- TaI2* dissociation to TaI* + I* over Al-precovered, Al-terminated Al3Ta(110) (17.2 adatoms/nm²), 1.4 nm² surface supercell: r2SCAN+rVV10//rev-vdW-DF2 (remark: the same calculation in rev-vdW-DF2 missed its lab check on clean surfaces' barriers; the top lies below the separated reactants or products) transition-state energy relative to that on the clean surface, both referenced to the gas phase -0.11 eV
- the reaction H2* → 2 H* on Al/Ir-terminated IrAl(110) precovered with 11.7 H per nm², 1.02 nm² cell: r2SCAN+rVV10//rev-vdW-DF2 (remark: the same calculation in rev-vdW-DF2 missed its lab check on clean surfaces' barriers; the clean surface's value is doubtful; it binds differently on the clean surface) transition-state energy relative to that on the clean surface, both referenced to the gas phase 0.89 eV
- elementary step Si3H8* → SiH3SiH2* + SiH3* over Ni/Si-terminated NiSi(111) at an iPr-dad precoverage of 0.6 per nm², 1.54 nm² cell, iPr-dad: 1,4-diisopropyl-1,4-diazabutadiene: r2SCAN+rVV10//rev-vdW-DF2 (remark: the same calculation in rev-vdW-DF2 missed its lab check on clean surfaces' barriers; a lower path, on which other bonds change too, may exist; the clean surface's value is doubtful; the clean surface's cell may differ in width) transition-state energy relative to that on the clean surface, both referenced to the gas phase -0.07 eV
- HI* → H* + I* on F-precovered Ru(0001) (11.8 F/nm²), 1.02 nm² surface supercell: RPBE//rev-vdW-DF2 (remark: the clean surface's value is doubtful) transition-state energy relative to that on the clean surface, both referenced to the gas phase 1.21 eV
- the reaction HCOOH* → HCOO* + H* on Rh(111) precovered with 9.9 F per nm², 1.01 nm² cell: r2SCAN+rVV10//rev-vdW-DF2 (remark: the same calculation in rev-vdW-DF2 missed its lab check on clean surfaces' barriers; the barrier may be too high, as the path starts above the reactants' lowest state; the slab's lower magnetic state isn't used; the clean surface's value is doubtful) transition-state energy relative to that on the clean surface, both referenced to the gas phase 0.29 eV
- AlCl3* → AlCl2* + Cl* step on Al/Ni-terminated NiAl(110) carrying 1.2 preadsorbed N,N'-diisopropylacetamidinate (iPr-amd) ligands per nm², 1.64 nm² cell, iPr-amd: N,N'-diisopropylacetamidinate: optB88-vdW//rev-vdW-DF2 (remark: the same calculation in rev-vdW-DF2 missed its lab check on clean surfaces' barriers; the barrier may be too high, as the path starts above the reactants' lowest state; the clean surface's cell may differ in width) transition-state energy relative to that on the clean surface, both referenced to the gas phase 0.14 eV
- reaction Co(iPr-amd)2* → Co(CH3CH(CH2)NC(CH3)NCH(CH3)CH3)(iPr-amd)* + H* on Co/Si-terminated CoSi(100) precovered with 10.2 H per nm², 1.56 nm² cell, iPr-amd: N,N'-diisopropylacetamidinate: RPBE//rev-vdW-DF2 (remark: the clean surface was searched harder than the layer; may be bound too weakly, as this method favours another spin) transition-state energy relative to that on the clean surface, both referenced to the gas phase 2.64 eV
- loss of one H atom from adsorbed CH3OH to the Mo(110) surface, leaving CH2OH* and H*, at a N(CH3)2 precoverage of 4.5 per nm², 1.12 nm² surface supercell: optB88-vdW//rev-vdW-DF2 (remark: the same calculation in rev-vdW-DF2 missed its lab check on clean surfaces' barriers; the layer rearranges into a higher form than its reference, and a lower one may exist; it binds differently on the clean surface) transition-state energy relative to that on the clean surface, both referenced to the gas phase 0.45 eV